DFT results

Within DD-r2SCAN, Ru on Si's site in diamond cubic Si [Fd-3m] (in its lowest form at each charge) is found to have an isotropic elastic dipole in charge state 0 (positive for lattice expansion) of -1.7 eV.

Within PBEsol, a substitutional Ga dopant in W (wolfram) [Im-3m, #229] (remark: this method missed its lab check) is found to have an isotropic elastic dipole (positive for lattice expansion) of -2.6 eV.

Sn on Ag's site in Ag [Fm-3m] was studied in RPBE (remark: the same calculation in PBEsol missed its lab check), where its isotropic elastic dipole (positive for lattice expansion) equals 2.6 eV.

Within DD-r2SCAN, interstitial Co in germanium-I (global-minimum configuration found for each charge state) is found to have a triply degenerate eigenvalue of the elastic dipole tensor (q = +1, E<sub>F</sub> = E<sub>v</sub>, > 0 for dilatation of the crystal) of 3.6 eV.

A Si dopant on a C site in rock-salt titanium(IV) carbide was studied in RPBE (remark: not checked against measurements), where its isotropic elastic dipole (positive for lattice expansion) equals 17.1 eV.

Within PBEsol, a substitutional Ta dopant in Mo (molybdenum) [Im-3m, #229] (remark: this method missed its lab check) is found to have an isotropic elastic dipole (positive for lattice expansion) of 3.5 eV.

A Ru dopant on a Ni site in B2 nickel monoaluminide was studied in r²SCAN (remark: not checked against measurements), where its isotropic elastic dipole (positive for lattice expansion) equals 4.1 eV.

Mn on Ni's site in Ni [Fm-3m] was studied in RPBE (remark: this method missed its lab check), where its isotropic elastic dipole (positive for lattice expansion) equals 2.4 eV.

Within RPBE, a substitutional Ni dopant in fcc cobalt metal (remark: this method missed its lab check) is found to have an isotropic elastic dipole (positive for lattice expansion) of -0.1 eV.

A B dopant on a Ga site in zinc-blende gallium monoarsenide [F-43m, #216] (global-minimum configuration found for each charge state) was studied in HSE06, where its isotropic elastic dipole in charge state 0 (positive for lattice expansion) equals -10.2 eV.

Ni on Pt's site in Pt [Fm-3m] was studied in PBEsol (remark: this method missed its lab check), where its isotropic elastic dipole (positive for lattice expansion) equals -6.9 eV.

Within DD-r2SCAN, Se on C's site in C [Fd-3m] (in its lowest form at each charge) is found to have a triply degenerate eigenvalue of the elastic dipole tensor (q = +2, E<sub>F</sub> = E<sub>v</sub>, > 0 for dilatation of the crystal) of 33.3 eV.

Within PBEsol, a substitutional Ga dopant in fcc gold (remark: this method missed its lab check) is found to have an isotropic elastic dipole (positive for lattice expansion) of -1.1 eV.

A W dopant on an Al site in B2 ruthenium monoaluminide was studied in r²SCAN (remark: not checked against measurements), where its isotropic elastic dipole (positive for lattice expansion) equals 4.7 eV.

Within PBEsol, a substitutional Zr dopant in Al (aluminium) [Fm-3m, #225] (remark: this method missed its lab check) is found to have an isotropic elastic dipole (positive for lattice expansion) of 3.8 eV.

Cu on Si's site in 3C-SiC [F-43m] (in its lowest form at each charge) was studied in r²SCAN (remark: not checked against measurements), where its isotropic elastic dipole in charge state 0 (positive for lattice expansion) equals 4.3 eV.